titanium dioxide (112) [I4₁/amd] grown on triclinic HZO(001) [baddeleyite (001)]; r²SCAN+rVV10; ideal work of separation: 2.33 J/m^2; shortest distance across the interface: 1.92 angstrom; interface dipole Δ: 0.399 eV
Pnma TiSi(110) on P3121 GaAsO4(01-12); r²SCAN+rVV10 (remark: this method failed a lab check: work of separation); ideal work of separation: 1.75 J/m^2
Ta₀.₉Si₀.₁O₂.₄₅–4H-SiC interface; r2SCAN (remark: a learned potential made the glass); insulator density: 6.32 g/cm^3; insulator ε∞: 3.67
rock-salt lithium iodide (100) grown on tetragonal germanium dioxide (100); r²SCAN+rVV10; ideal work of separation: 0.500 J/m^2; shortest distance across the interface: 2.01 angstrom; interface dipole Δ: -0.704 eV
Ga₃Lu₅ (213̄1) (P6₃/mcm); r2SCAN; workfunction: 3.6 eV
tetragonal Si₃Ge(112) [diamond structure (110)]/cubic potassium magnesium fluoride (110) heterointerface, lattice match 2; r²SCAN+rVV10 with HSE06 band edges; VBO (Si₃Ge relative to KMgF₃): 7.08 eV; CBO (Si₃Ge relative to KMgF₃): -1.89 eV
tetragonal tin(100) grown on cubic trivanadium silicide (111); r²SCAN+rVV10; ideal work of separation: 3.00 J/m^2; shortest distance across the interface: 2.74 angstrom; contact potential Vc: 0.321 eV
hafnium digermanide on top of cadmium telluride (110); r2SCAN; γ_int: 0.569 J/m^2
tetragonal calcium hydride iodide (001) grown on rhombohedral NaTmS₂(101̄4); r²SCAN+rVV10; ideal work of separation: 0.363 J/m^2; shortest distance across the interface: 3.28 angstrom; interface dipole Δ: -0.430 eV
copper(111) deposited on Ti-terminated Ti₂AlN(0001) (211 MAX type); r²SCAN+rVV10; ideal work of separation: 4.39 J/m^2; interfacial work of adhesion (bounded above by 2γ of the metal): 3.71 J/m^2; contact angle: 0 deg; equilibrium interfacial distance d0: 2.21 angstrom
cubic rubidium auride oxide (110)/tetragonal magnesium fluoride (100) heterointerface; r²SCAN+rVV10 with HSE06 band edges; VBO (Rb₃AuO relative to MgF₂): 8.42 eV; CBO (Rb₃AuO relative to MgF₂): -0.242 eV
bcc molybdenum(110) grown on 1T'-MoTe₂(001); r²SCAN+rVV10; ideal work of separation: 1.73 J/m^2; shortest distance across the interface: 2.65 angstrom; contact potential Vc: -0.180 eV
C2/m BiSe2(10-1) on P-3m1 Mg3Sb2(10-11); r²SCAN+rVV10 with HSE06 band edges; VBO (BiSe₂ relative to Mg₃Sb₂): -1.23 eV; CBO (BiSe₂ relative to Mg₃Sb₂): -0.802 eV
pyrite-type palladium diarsenide (111) grown on rhombohedral alumina(0001); r²SCAN+rVV10 (remark: this method failed a lab check: work of separation); ideal work of separation: 0.887 J/m^2
1T-PtTe₂(0001) grown on cubic LiZn(110); r²SCAN+rVV10; ideal work of separation: 1.13 J/m^2; shortest distance across the interface: 2.61 angstrom; contact potential Vc: 0.632 eV
cubic LaPd₃(111)/hexagonal sodium peroxide (0001) contact; r²SCAN+rVV10 with HSE06 band edges (remark: this method failed a lab check: a barrier's change between two metals on one substrate); Ec − EF at the interface: 1.68 eV; EF − Ev at the interface: 2.30 eV
ZrBaN₂ (P4/nmm); r²SCAN+rVV10; misfit strain for the best symmetry-preserving match to Si(001): 7.6 %; misfit strain for the best simple symmetry-preserving match to Si(001): 7.62 %; misfit strain for the best simple lattice match to Si(001): 7.6 %
tetragonal titanium trialuminide (101) grown on trigonal Ge₂As₂Te₅(0001); r²SCAN+rVV10; shortest distance across the interface: 2.67 angstrom; interface dipole Δ: 0.135 eV
tetragonal titanium aluminide (001)/hexagonal thallium indium disulfide (0001) contact; r²SCAN+rVV10 with HSE06 band edges (remark: this method failed a lab check: a barrier's change between two metals on one substrate); Ec − EF at the interface: -0.0854 eV; EF − Ev at the interface: 0.869 eV
Pm-3m LaZn(110) on F-43m AlP(110); r²SCAN+rVV10; shortest distance across the interface: 2.63 angstrom; interface dipole Δ: -1.27 eV
cubic gallium antimonide (110)/tetragonal Ga₂AsP(112) [zincblende (110)] heterointerface; r²SCAN+rVV10 with HSE06 band edges; VBO (GaSb relative to Ga₂AsP): 0.424 eV; CBO (GaSb relative to Ga₂AsP): -0.722 eV
cubic cesium chloride (110)/monoclinic zirconium trisulfide (001) heterointerface; r²SCAN+rVV10 with HSE06 band edges; VBO (CsCl relative to ZrS₃): -0.136 eV; CBO (CsCl relative to ZrS₃): 4.49 eV
cubic Sc₃InN(110) grown on monoclinic lanthanum tantalate (001), lattice match 2; r²SCAN+rVV10; shortest distance across the interface: 2.01 angstrom; interface dipole Δ: 0.485 eV
P-4m2 InGaAs2(112) [zincblende (110)] on I4/mmm Bi2O2Se(103); r²SCAN+rVV10; ideal work of separation: 0.860 J/m^2; shortest distance across the interface: 1.90 angstrom; interface dipole Δ: 0.334 eV